Calculated properties

MgPtGa3 [I4mm], (100) surface, 7.6 Å film; HSE06 (remark: doubtful); density of states within about 0.2 eV of the Fermi level: 0.264 states/eV per atom
Sc3Ru2Ir, (10-10) slab, film thickness ~8 Å, {211}-oriented with respect to the parent cubic axes, Rh in place of the outermost Ir; PBEsol; density of states within about 0.2 eV of the Fermi level: 0.665 states/eV per atom
Ca8Y [I4/mmm]; HSE06; density of states within about 0.2 eV of the Fermi level: 0.882 states/eV per atom
monoclinic La2Ni3Si2 [C2/m, #12]; SCAN+rVV10; density of states within about 0.2 eV of the Fermi level: 0.682 states/eV per atom
tetragonal Hf2MnIr(110) [P4/mmm, #123], 6.7 Å thin film; r²SCAN; density of states within about 0.2 eV of the Fermi level: 0.709 states/eV per atom; spin polarisation near the Fermi level: -37.97 %; largest spin moment on one atom: 3.531 μB
monoclinic ZrTiC(110) [C2/m, #12], 12.2 Å thin film; PBEsol; density of states within about 0.2 eV of the Fermi level: 0.798 states/eV per atom
Mg3Y3Zn2Al, (10-10) slab, ~13 Å thick, indexed on the ordered crystal's axes; r²SCAN; density of states within about 0.2 eV of the Fermi level: 0.772 states/eV per atom
HfZrTa2Si2, (100) film, about 8 Å thick, with Ti for the outermost Ta; r²SCAN; density of states within about 0.2 eV of the Fermi level: 0.946 states/eV per atom
CoCuIn3 [P3m1], (11-20) surface, 8.8 Å film; LDA; density of states within about 0.2 eV of the Fermi level: 0.559 states/eV per atom
tetragonal TiAgZnIn(110) [P4mm, #99], 8.4 Å thin film; HSEsol; density of states within about 0.2 eV of the Fermi level: 0.455 states/eV per atom
orthorhombic Sc3Mn2PdGe3(010) [Amm2, #38], 22.5 Å thin film; r²SCAN (remark: not the ground state); density of states within about 0.2 eV of the Fermi level: 0.431 states/eV per atom; spin polarisation near the Fermi level: 15.91 %; largest spin moment on one atom: 4.110 μB
trigonal Nb3MoAl2C2(11-20) [P3m1, #156], 7.7 Å thin film; r2SCAN+SOC; density of states within about 0.2 eV of the Fermi level: 0.514 states/eV per atom